Simulation summary

## bare TiN(100) surface, reaction Ru(tmm)(CO)3 → Ru(tmm)(CO)2* + CO* (Ru(tmm)(CO)3 = tricarbonyl(trimethylenemethane)ruthenium) at a full inhibitor layer of pentanenitrile (bound by BuCN → C5H8N* + ½ H2; 2.8 per nm²), 1.78 nm² slab cell, gas phase at 10 Pa
transition-state theory on rev-vdW-DF2//r2SCAN+rVV10 results
remark: not checked against measurements; from a constrained structure, not a true saddle; with estimated vibrations
common logarithm of the rate coefficient for the reverse process (per second) at 250 °C: 3.5